DFT results

When Ti2HfCN2 (I4/mmm) is calculated with PET-MAD-S 1.6 (machine-learned potential), the formation energy is -1.66 eV per atom.
We ran optB86b-vdW on WNb2ReS8 (P-6m2) (remark: doubtful: it includes the strain energy of another functional's geometry) and found that its formation energy is -0.97 eV per atom.
When Cd₅Zn₃Te₈ (Cm) is calculated with GGA-PBE, the formation energy is -0.45 eV per atom.
We ran PBEsol+D3(BJ) on BiSbS₃ (Cm) (remark: doubtful: it includes the strain energy of another functional's geometry) and found that its formation energy is -0.41 eV per atom.
When RbBaInP2 (P-4m2) is calculated with GGA-PBEsol, the formation energy is -0.29 eV per atom.
We ran r²SCAN on TaNb3N4 (C2/m) and found that its formation energy is -1.15 eV per atom.
We ran r2SCAN+rVV10 on MoWS₃Se (Pm) (remark: doubtful: it includes the strain energy of another functional's geometry) and found that its formation energy is -0.95 eV per atom.
When KInP₂S₇ (C2) is calculated with r²SCAN (remark: doubtful: it includes the strain energy of another functional's geometry), the formation energy is -0.66 eV per atom.
We ran GGA-PBE on Al₃Ga₂P₄As (R3m) and found that its formation energy is -0.53 eV per atom.
We ran RPBE on MnSnNSb (P3m1) (remark: doubtful: it includes the strain energy of another functional's geometry) and found that its formation energy is 0.34 eV per atom.
When AuScF₄ (Cmmm) is calculated with PET-MAD-S 1.6+D3(BJ) (machine-learned potential), the formation energy is -2.87 eV per atom.
When C14 Laves phase TiFe₂ is calculated with rSCAN (remark: doubtful: it includes the strain energy of another functional's geometry), the formation energy is -0.14 eV per atom. As measured, it has a formation enthalpy of -87.4 kJ/mol.
When MgCu₂Te₂ (P4̄m2) is calculated with r²SCAN, the formation energy is -0.34 eV per atom.
When Ni₈Ge₃Si (Pmm2) is calculated with LAK (remark: doubtful: it includes the strain energy of another functional's geometry), the formation energy is -0.18 eV per atom.
When TiSi3C4 (P3m1) is calculated with LDA, the formation energy is -0.18 eV per atom.
When GeSc₄Te₇ (P3̄m1) is calculated with PBE+D2 (remark: doubtful: it includes the strain energy of another functional's geometry), the formation energy is -0.96 eV per atom.